Calculated properties

Within HSE06, the (N_O–Al_Ge) defect complex in alpha-quartz GeO₂ (P3₁21, No. 152) (charge +1, spin 1/2, about C1 symmetry, nucleus: N with 1 O at 1.33 Å, 1 Ge at 1.92 Å and 1 Al at 1.94 Å, part of the defect and with the most spin) is found to have a smallest-magnitude principal value of the ¹⁴N hyperfine tensor of 3.12 MHz, a ¹⁴N A-tensor eigenvalue of intermediate magnitude of 5.48 MHz, a largest-magnitude principal value of the ¹⁴N hyperfine tensor of 110 MHz and a core-polarization correction to the ¹⁴N Fermi-contact hyperfine coupling of -35.1 MHz.

Within transition-state theory on RPBE//r²SCAN+rVV10, the reaction O-SnBr3* + NH3 → O-SnBr2(NH2)* + HBr (co-reactant's ligand exchange; following O-H* + SnBr4 → O-SnBr3* + HBr; the grafted Sn is bonded to one O of the surface) on α-cristobalite SiO₂(101) at a hydroxyl coverage of 4.9 nm⁻² (one OH per silanol Si) (A_cell = 1.63 nm²) (remark: r2SCAN+rVV10 missed its lab check on barriers) is found to have a log10 k for the surface reaction of the adsorbed reactant (k in s⁻¹, 400 °C) of 3.9.

The reaction O-H* + Al(iBu)3 → O-Al(iBu)2* + isobutane (first ligand exchange) on α-Al₂O₃(0001) bearing 15.3 bridging OH per nm² (hydroxylated) (A_cell = 1.37 nm²) was studied in r²SCAN+rVV10 (remark: not checked against measurements), where its energy change on reactant adsorption (adsorbed minus separated) equals -1.85 eV, its E_rxn (non-interacting reactants to non-interacting products) equals -2.87 eV, its energy of reaction ΔEr at the most favourable site studied (reactants and products both separated) equals -3.03 eV, its energy change on going from infinitely separated reactants to surface-bound products, before any desorb equals -3.34 eV and its gaseous product desorption energy equals 0.47 eV.

Within PBEsol+SOC + Landauer transport, Cl at the Σ5 [001] symmetric tilt grain boundary with (310) boundary plane in fcc Ir (substitutional (Ir replaced), solute loading 1.07 atoms per nm²) (remark: the same calculation in r2SCAN missed its lab check on pure metals' clean boundaries; may not be converged) is found to have an excess specific resistance relative to the clean boundary of -0.018 fΩ m², an area-specific resistance of 0.807 fΩ m², an electron reflection coefficient R (mean) of 61.2 % and a Landauer conductance per unit area of 0.7578 ×10¹⁵ S/m².

Mn impurity at the coincidence interface of (110)-oriented Mo and (0001)-oriented Ru (areal solute density 1/1.05 nm⁻², commensurate 15:16 surface cells, θ = 24.7°, ε(Ru) = 3%, 0.9%) was studied in RPBE (remark: the same calculation in r2SCAN missed its lab check; an idealized interface, with no sites tried inside the Ru), where its ΔW_sep per solute atom (Rice-Wang), solute on the Mo fracture surface, negative for embrittlement equals -0.17 eV.

subsurface sulfur occupying an interstitial position in Rh(110) (1.6 S atoms/nm², lowest-energy site within 2.15 Å below the surface) was studied in rev-vdW-DF2 (remark: a host atom moved far off its site), where its Δz of S from the topmost clean-surface atoms (positive outward) equals -1.76 Å, its nearest-neighbor S–Rh distance equals 2.12 Å and its Bader charge on S equals -0.15 e.

Vanadium (V, which isn't a vacancy) on Al's site in alpha-AlF3 (R-3c) was studied in r²SCAN with HSE06 band edges (remark: less sure for a partly filled d or f shell; the host's gap may be too narrow; this method missed its lab check), where its (+/0) charge transition level above the VBM equals 3.82 eV, its donor ionization energy (+/0) equals 6.70 eV, its acceptor ionization energy (0/-) equals 7.39 eV and its (0/-) charge transition level below the CBM equals 3.13 eV.

Within r2SCAN, an ordered alloy with Ni on 1 of 16 W sites in W (Im3̄m, No. 229) (W₁₅Ni (Pm-3m), neutral cell, [100] uniaxial tension with lateral and shear stresses relaxed) is found to have an interatomic distance for the most elongated W–W neighbor pair under 12.5% tensile strain of 3.564 Å, an interatomic distance for the most elongated W–W neighbor pair under 13.5% tensile strain of 3.584 Å, an interatomic distance for the most elongated W–W neighbor pair under 15% tensile strain of 3.613 Å and an interatomic distance for the most elongated W–W neighbor pair under 17.5% tensile strain of 3.655 Å.

Within a collision-limit estimate on CCSD(T)//PBE0-D3(BJ), the gas-phase reaction CuCp(PMe3) → CuCp + PMe3 (remark: not checked against measurements) is found to have an upper limit of log10 k∞ (k∞ in s⁻¹) at 200 °C of -8.1, an upper limit of log10 k∞ (k∞ in s⁻¹) at 300 °C of -3.6 and an upper limit of log10 k∞ (k∞ in s⁻¹) at 400 °C of -0.4.

The Au_Al defect in YAG (Al₅Y₃O₁₂) (24d site, 4-fold O coordination, mean distance 1.77 Å) was studied in r2SCAN (remark: the spin is unsure), where its local magnetic moment on the Au atom in charge state +3, within its PAW sphere equals 0.10 μ_B, its local magnetic moment on the Au atom in charge state +2, within its PAW sphere equals 0.31 μ_B, its local magnetic moment on the Au atom in charge state +1, within its PAW sphere equals 0.18 μ_B and its local magnetic moment on the Au atom in charge state -1, within its PAW sphere equals 0.44 μ_B.

an intermediate of the gas-phase ligand exchange Zr(CH3)2F2 + Al(CH3)3 → Zr(CH3)3F + Al(CH3)2F (singlet, with both the old and the new bonds) was studied in PBE0-D3(BJ)//ωB97X-D3(BJ) (remark: not checked against measurements), where its ΔH(298 K) relative to separated reactants equals -75.9 kJ mol⁻¹.

The etch step Br2(g) → Br (on a further Ge and a further Ge) + Br (on the site's own Ge), with the surface's Ge-Ge parted, and Ge-F formed (the first reaction of Br2 near the Ge-Ge back bond of (*Ge)2GeF2; once the site has reacted with 1 F2) on Ge(100)-2×1 with the dangling bond of every dimer atom saturated by one F (A_cell = 1.28 nm²) was studied in r²SCAN+rVV10 (remark: this method missed its lab check on barriers; another bond may react more easily), where its E(TS) − E(adsorbed reactants) equals 0.43 eV, its energy of the transition state with respect to the infinitely separated reactants equals 0.10 eV, its reverse barrier equals 1.64 eV and its overall energy barrier (largest rise from any state to a later one) equals 0.43 eV.

a single Mn adatom on 1L-WS₂ (adsorbed without reacting with the surface) was studied in rev-vdW-DF2 (remark: the same calculation in r2SCAN+rVV10 missed its lab check), where its −E_ads, relative to the free atom (positive for stable adsorption) equals 0.73 eV.

Within DD-PBE0 on HSE06 geometries, the W_Hf defect in ferroelectric orthorhombic HfO₂ (charge -3, spin 1/2, about C1 symmetry, nucleus: W with 5 O at 2.03 to 2.32 Å and 1 Hf at 2.92 Å, part of the defect and with the most spin) (remark: the electron may be partly the host's own) is found to have an atomic spin population (Voronoi partitioning) of 0.832 electrons.

An In atom (neighbours O at 2.09, 2.16, 2.16, 2.30 and 2.33 Å; H at 1.80 Å; nearest metal Ga at 3.06 Å; 1.8 Å from the defect) at an O vacancy holding one H (charge -1; as H on metal; the missing O was bonded to 2 In and 2 Ga; nearest metals In at 1.9 Å, Ga at 2.1 Å, In at 2.2 Å, Ga at 2.3 Å and Ga at 3.4 Å) in amorphous indium gallium oxide with an atomic In:Ga ratio of 2:1 was studied in r²SCAN ΔSCF (remark: not checked against measurements; a learned potential made the glass; it may ionize in a larger cell; metals trap two of the electrons, and in HSE06 such forms are almost never as stable as charge +1; includes a lasting rearrangement of the glass; without the cell's charged background, about 0.2 eV higher per unit of positive charge), where its core-electron binding energy shift ΔCEBE of In 3d from the In mean in the defect-free film equals -0.48 eV.

A surface Zr atom (bonded to 7 O, and to F of the adsorbate; 1.7 Å below the adsorbate-free surface's top heavy atom) beside intact adsorbed BF3 on hydroxylated (1̄11) face of monoclinic-phase ZrO₂ bearing 4.5 bridging OH groups per square nanometer (adsorbed at a surface density of 0.75 × 10¹⁴ per cm²) was studied in HSE06 ΔSCF on r²SCAN+rVV10 geometries (remark: its lab check passed, but had no case like this; a bond of the surface opens; less sure for a transition metal in a compound), where its Zr 3d5/2 binding energy shift relative to the substrate peak equals 0.35 eV.

Within LAK on r²SCAN geometries, an O atom (bonded to 2 In and 1 Ga at 1.86 to 2.20 Å) in amorphous In-Ga-Zn-O (In:Ga:Zn = 2:3:1) (undefected host, quenched structure no. 4) (remark: such values missed their lab check; a learned potential made the glass) is found to have a ¹⁷O quadrupolar coupling constant C_Q of 4.70 MHz.

An O atom (bonded to 3 In and 1 Zn; 3.23 Å from the defect) at an O vacancy (charge +2; the missing O was bonded to 3 In; nearest metals In at 1.9 Å, In at 2.2 Å, In at 2.5 Å, In at 3.0 Å and In at 3.2 Å) in amorphous In-Zn oxide (In:Zn = 2:1) was studied in LAK on r²SCAN geometries (remark: such values missed their lab check; a learned potential made the glass), where its ¹⁷O quadrupolar coupling constant C_Q equals -3.53 MHz.

Within PBEsol (partly with r²SCAN force constants) + T-matrix and Boltzmann transport, the K_Si defect in 4H-SiC (1×10²⁰ defects per cm³ on Si k sites of the 4H polytype, +1 charge state, 2 unpaired electrons each, excluding scattering by free carriers, orientationally averaged) (remark: the same calculation in r2SCAN missed its lab check on dopants that give free carriers; the defect's scattering is probably a little low; leaves out scattering by the defect's spin or reorientation; from a small supercell, whose images affect the defect strongly) is found to have a κ_lat at 300 K with the defect modeled as a pure force-constant perturbation of 123 W/mK.

CH3CH2CH2CH adsorbed on Al/Cu-terminated θ-CuAl2(101) was studied in optB88-vdW//rev-vdW-DF2 (remark: the same calculation in rev-vdW-DF2 missed its lab check), where its ΔEf [CH₄(g)/H₂(g) reference] equals 2.80 eV.

Within rev-vdW-DF2, the elementary step CNH* → CN* + H* on the Al/Cu-terminated η2-CuAl(001) surface, with cell axes ordered b < c < a is found to have a breaking N-H bond distance at the TS of 1.24 Å, an imaginary frequency of the transition state (magnitude, rigid slab) of 783 cm-1, a net charge on the adsorbate at the saddle point (Bader partitioning) of -0.90 e and a zero-point energy correction to the forward activation energy of -0.20 eV.

Within r²SCAN ΔSCF on r²SCAN+rVV10 geometries, a Si atom (in CH3Cl2Si; bonded to C and 2 Cl, and to Ti of the surface) of reacted SiMeCl3 (split into CH3Cl2Si (on Ti) and Cl (on Ti)) on clean TiN(100) surface (adsorbed at a surface density of 0.86 × 10¹⁴ per cm²) (remark: not checked against measurements; other products may be lower) is found to have a core-level Si 2p3/2 binding-energy shift (relative to Si bonded to C and 3 Cl in gaseous SiMeCl3, after adding the adsorbate-free surface's work function) of -5.23 eV, an initial-state part of the Si 2p3/2 shift (relative to Si bonded to C and 3 Cl in gaseous SiMeCl3, after adding the adsorbate-free surface's work function) of -2.72 eV and a final-state (screening) part of the Si 2p3/2 shift (relative to Si bonded to C and 3 Cl in gaseous SiMeCl3, after adding the adsorbate-free surface's work function) of -2.51 eV.

An O atom (bonded to 2 Ga and 1 Zn; 2.92 Å from the defect) at an O vacancy holding one H (charge -1; as H on metal; the missing O was bonded to 3 Ga; nearest metals Ga at 1.5 Å, Ga at 1.7 Å, Ga at 2.1 Å, Zn at 3.6 Å and Ga at 3.6 Å) in amorphous Ga-Zn oxide (Ga:Zn = 2:1) was studied in r2SCAN (remark: such values missed their lab check; a learned potential made the glass; metals trap two of the electrons; the sign means little, as η is near 1), where its ¹⁷O quadrupolar coupling constant C_Q equals 4.83 MHz and its asymmetry parameter η of the electric field gradient tensor equals 0.99.

diffusion of the interstitial O along the coincidence interface of Al-terminated θ-CuAl2(001) with TiN(001) (domain-matched at 1:4 surface unit cells, 0° twist, TiN carrying strains of 0.3% and 0.3%) was studied in RPBE (remark: the same calculation in r2SCAN missed its lab check; an idealized interface), where its migration energy along [010] equals 1.84 eV, its migration energy along [1̄00] equals 1.84 eV, its lowest activation energy for migration along the boundary minus that in the bulk equals 0.77 eV and its migration barrier in the easiest direction minus the bulk's, plus the segregation energy equals 0.51 eV.